First-principles data

| crystal | symmetry | method | remark | ΔH_f [eV per atom] |
|---|---|---|---|---|
| HgAu₂GeS₂Te₂ | Fmm2, no. 42 | HSE06 | - | -0.10 |
| Ca₂O₅I | C2, no. 5 | RPA@r2SCAN | - | -1.81 |
| AuPdYMg | F4̄3m, no. 216 | SevenNet-l3i5 (machine-learned potential) | - | -0.79 |
| MgTiRuIr | F-43m | r2SCAN | - | -0.63 |
| Sc2Co5IrB4 | Cmmm | HSE06 | - | -0.40 |
| IrLaGe₂Si | I4mm, no. 107 | r2SCAN | - | -0.80 |
| MgIn4As4Se | R3m | TPSS | doubtful: it includes the strain energy of another functional's geometry | -0.40 |
| MgHfN2 | P3m1 | PBEsol | - | -1.44 |
| In₄NAs₃ | Cm, no. 8 | optB86b-vdW | doubtful: it includes the strain energy of another functional's geometry | -0.04 |
| ordered WS₀.₇₅Se₁.₂₅ | P3m1, no. 156 | LDA | - | -0.74 |
| Pb8Si7C | R3m | optPBE-vdW | doubtful: it includes the strain energy of another functional's geometry | 0.62 |
| NaK₂H₃F₆ | C2/m, no. 12 | r2SCAN+D4 | - | -2.41 |